1. Ni [Fm-3m], (111) surface, no spin: r2SCAN meta-GGA work function Φ 5.23 eV; vs experiment: work function = 5.3 eV ((111) face)
2. Co4RuGa [C2/m], (11-2) surface: r2SCAN meta-GGA work function Φ 4.77 eV
3. MgPd₂Ag(101) [I4/mmm]: r2SCAN meta-GGA work function Φ 4.40 eV
4. Hf2Se [P63/mmc], (10-10) surface: r2SCAN+rVV10 work function Φ 4.14 eV
5. Sr₃Cu₄Ge₄(114) [Immm]: r2SCAN meta-GGA work function Φ 3.46 eV
6. Ta₄W₂Mo₃(110) [I4/mmm]: r2SCAN meta-GGA work function Φ 4.70 eV
7. ThOs₂SiC(110) [Cmcm]: r2SCAN+rVV10 work function Φ 3.04 eV
8. PrNi₂Ge₂(105) [I4/mmm], spin-unpolarized: r2SCAN meta-GGA work function Φ 3.70 eV
9. Cu9Ag [Pmmm], (110) surface: r2SCAN meta-GGA work function Φ 4.76 eV
10. Y3Pd2In3 [Cmcm], (130) surface: r2SCAN meta-GGA work function Φ 3.64 eV
11. TaVW(013) [Imma]: r2SCAN meta-GGA work function Φ 4.09 eV
12. CuGa(101) [Pnma]: RPBE work function Φ 4.14 eV
13. ThAl₃(10-10) [P6₃/mmc]: DFT (PBEsol) work function Φ 3.22 eV
14. Ho2Nb3Si4 [Pnma], (120) surface: r2SCAN meta-GGA work function Φ 3.85 eV
15. fluorite-type PtSn₂(331): r2SCAN meta-GGA work function Φ 4.42 eV
16. HfN [P63/mmc], (10-12) surface: r2SCAN meta-GGA work function Φ 3.58 eV; vs experiment: HfN (Fm-3m): work function = 3.7 eV
17. HfVIr(010) [Imma]: r2SCAN meta-GGA work function Φ 4.35 eV
18. Nb₃B₂(301) [P4/mbm]: r2SCAN meta-GGA work function Φ 3.96 eV; vs experiment: Nb3B2 (P4/mbm): work function = 3.37 eV (298 K)
19. Nb₅Ge₄(011) [Pnma]: r2SCAN meta-GGA work function Φ 4.50 eV
20. LiLaBi₂(111) [P4/nmm]: r2SCAN meta-GGA work function Φ 3.54 eV
21. CaPt(101) [Cmcm]: r2SCAN meta-GGA work function Φ 3.73 eV
22. Bi5Ga2O12 [C2/m], (100) surface: r2SCAN+rVV10 work function Φ 5.01 eV
23. ScMn₂(010) [Cmcm]: r2SCAN meta-GGA work function Φ 3.61 eV
24. Nb2Cu3Ga [P63/mmc], (11-20) surface: r2SCAN meta-GGA work function Φ 4.55 eV
25. PdAu [R-3m], (02-21) surface: r2SCAN+rVV10 work function Φ 5.28 eV
26. MnNiAs [Pnma], (112) surface: r2SCAN meta-GGA work function Φ 4.44 eV
27. HgIn₄Te₃(010) [P2/c]: r2SCAN+rVV10 work function Φ 4.25 eV
28. omega-Zr(10-12) [P6/mmm]: r2SCAN meta-GGA work function Φ 3.54 eV; vs experiment: Zr (P63/mmc): work function = 4.05 eV (thermionic)
29. MnP-type PdGe(111) [Pnma]: DFT (PBEsol) work function Φ 4.67 eV
30. CaAu₂(011) [Imma]: r2SCAN meta-GGA work function Φ 3.77 eV
31. HfAl₂Ge(112) [I4/mmm]: r2SCAN+rVV10 work function Φ 4.36 eV
32. CoSi4 [I4/mmm], (314) surface, no spin: DFT (PBEsol) work function Φ 4.73 eV